{"formula": "surface-fluorinated (-111)-oriented monoclinic HfO2 (fluorine areal density 18.3 nm⁻²)", "case": "surface Hf atom (bonded to 4 F and 4 O; 2.2 Å below the adsorbate-free surface's top heavy atom) beside intact adsorbed WF6, coverage 0.76 per nm²", "xc": "r2SCAN ΔSCF on r2SCAN+rVV10 geometries", "remark": "its lab check passed, but had no case like this; the surface is metastable, as it has a lower form; a bond of the surface opens; less sure for a transition metal in a compound", "Hf 4f7/2 core-level shift with respect to the substrate line [eV]": 1.03, "Hf 4f7/2 core-level shift excluding final-state screening, relative to the same line of the substrate [eV]": 0.69, "final-state contribution to the Hf 4f7/2 core-level shift relative to the substrate peak [eV]": 0.34}